Calculated properties

hybrid DFT (HSE06) predicts that the (11-20) surface of Br3InSn [R3c, no. 161] (film 15.9 angstroms in thickness) has a calculated smallest direct gap of 2.586 eV.